{"formula": "gaseous TeH(OSiMe3)⁻", "case": "doublet, anion of: hydrido(trimethylsiloxo)tellurium", "xc": "ωB97X-D3(BJ)", "centre-to-ligand Te–H distance [Å]": 1.652, "Te–O separation [Å]": 2.466, "θ(H–Te–O) [°]": 80}
{"formula": "gaseous TeHF", "xc": "PBE0-D3(BJ)", "coordination bond length Te-H, central atom to ligand [Å]": 1.663, "coordination bond length Te-F, central atom to ligand [Å]": 1.909, "IAO partial charge of the central Te atom [e]": 0.58, "q_Bader(Te), central atom [e]": 0.89}
{"formula": "gaseous TeH(SiH3)⁻", "case": "doublet, anion of: hydrido(silyl)tellurium", "xc": "ωB97X-D3(BJ)", "centre-to-ligand Te–H distance [Å]": 1.653, "Te–Si separation [Å]": 2.934, "θ(H–Te–Si) [°]": 90}
{"formula": "gaseous TeH(tBu)⁺", "case": "doublet, cation of: (tert-butyl)hydridotellurium", "xc": "ωB97X-D3(BJ)", "centre-to-ligand Te–H distance [Å]": 1.658, "centre-to-ligand Te–C distance [Å]": 2.166, "θ(C–Te–H) [°]": 95}
{"formula": "gaseous TeH(NEtMe)", "case": "name: (ethylmethylamido)hydridotellurium", "xc": "ωB97X-D3(BJ)", "centre-to-ligand Te–H distance [Å]": 1.671, "Te–N separation [Å]": 2.009, "θ(H–Te–N) [°]": 97}
{"formula": "gaseous TeHEt", "case": "name: ethylhydridotellurium", "xc": "ωB97X-D3(BJ)", "centre-to-ligand Te–H distance [Å]": 1.652, "centre-to-ligand Te–C distance [Å]": 2.138, "θ(C–Te–H) [°]": 94}
{"formula": "gaseous TeHCl⁺", "case": "doublet, cation of: chlorohydridotellurium", "xc": "ωB97X-D3(BJ)", "Te–H separation [Å]": 1.662, "Te–Cl separation [Å]": 2.231, "θ(Cl–Te–H) [°]": 95}
{"formula": "gaseous TeH(iPr)⁺", "case": "doublet, cation of: hydrido(isopropyl)tellurium", "xc": "ωB97X-D3(BJ)", "centre-to-ligand Te–H distance [Å]": 1.655, "centre-to-ligand Te–C distance [Å]": 2.145, "θ(C–Te–H) [°]": 93}